First-principles data

We ran ωB97M-V/SMD//B3LYP-D4 on the transition state in the aqueous oxidation of the Si-H bond of SiH(SiH3)2-H (a cluster model of silicon) by H2O2 with H3O⁺ (3 further explicit waters, etchant at 1 mol/L, its parts already together, one-step oxidation; at this point: Si-O forms, H-O forms, Si-H breaks, O-O breaks and 2 H transfers) (remark: probably too high, as this functional overestimates saddles with a long O-O bond) and found that its Wiberg bond order (WBO) of the silicon–hydrogen bond to the leaving group is 0.66, its central Si atomic charge (IAO) is 0.26 e, its IAO partial charge of the leaving hydrogen atom is -0.02 e and its Wiberg bond order of the Si–O bond being formed is 0.12. When the intermediate in the aqueous cleavage of the Si-H bond of Si(OH)-H on an edge of a ten-atom cage cut from silicon and capped with H, as on a (100) face (a cluster model of silicon) by HF2⁻ (3 further explicit waters, etchant at 1 mol/L, associative path; at this point: adduct) is calculated with ωB97M-V/SMD//B3LYP-D4, the Wiberg bond order (WBO) of the silicon–hydrogen bond to the leaving group is 0.90, the central Si atomic charge (IAO) is 0.77 e, the IAO partial charge of the leaving hydrogen atom is -0.15 e and the Wiberg bond index of the newly formed Si–F bond is 0.38. We ran ωB97M-V/SMD//B3LYP-D4 on the first transition state in the aqueous oxidation of the Si-H bond of SiH-H on an edge of a ten-atom cage cut from silicon and capped with H, as on a (100) face (a cluster model of silicon) by H2O2 (3 further explicit waters, etchant at 1 mol/L, multistep oxidation; at this point: Si-O forms and 2 H transfers) and found that its Wiberg bond order (WBO) of the silicon–hydrogen bond to the leaving group is 0.88, its central Si atomic charge (IAO) is 0.47 e, its IAO partial charge of the leaving hydrogen atom is -0.16 e and its Wiberg bond order of the Si–O bond being formed is 0.30. When the fifth transition state in the aqueous oxidation of the Si-H bond of Si(NH2)3-H (a cluster model of hydrogen-rich nitride or polysilazane) by H2O2 (3 further explicit waters, etchant at 1 mol/L, multistep oxidation; at this point: H-O forms, Si-H breaks, O-O breaks and H transfer) is calculated with ωB97M-V/SMD//B3LYP-D4 (remark: probably too high, as this functional overestimates saddles with a long O-O bond), the Wiberg bond order (WBO) of the silicon–hydrogen bond to the leaving group is 0.52, the central Si atomic charge (IAO) is 1.60 e and the IAO partial charge of the leaving hydrogen atom is -0.19 e.